DFT results

## CmPdCuSi2 (I-4m2)
r2SCAN meta-GGA results
g(EF): 0.33 per eV per atom

## CaRh2 (P63/mmc)
r2SCAN meta-GGA results
unscreened Drude plasma frequency ħω_p: 4.44 eV
smallest eigenvalue of the unscreened plasma frequency tensor: 3.51 eV
energy of the lowest plasmon mode: 9.82 eV
Q_LSP (−ε′/ε″) at 633 nm: 0.28
total solar absorptance of an opaque surface: 35 %
luminous transmittance of a 10 nm thick film: 22 %

## Li2AgSn2 (I41/amd)
r2SCAN meta-GGA results
g(EF): 0.22 per eV per atom

## Ag3PS3 (R3c)
r2SCAN meta-GGA results
energy separation between the two highest valence bands: 1.14 eV

## Sn4Te2SeS (P2/m)
r²SCAN+rVV10 results
wavelength of the dip in R(λ): 520 nm
R_min at the reflectivity dip: 64 %

## Fe2CuZn (Cmm2)
r2SCAN meta-GGA results
single-crystal elastic constant C44: 34.6 GPa
single-crystal elastic constant C55: 111 GPa
single-crystal elastic constant C66: 115 GPa

## Er3Ni6Ga2 (Im-3m)
r2SCAN meta-GGA results
reflectivity (450 nm): 53 %
reflectivity (550 nm): 66 %
reflectivity (633 nm): 70 %
reflectivity (650 nm): 70 %

## TiFe14Al (Cmmm)
r2SCAN meta-GGA results
g(EF): 0.53 per eV per atom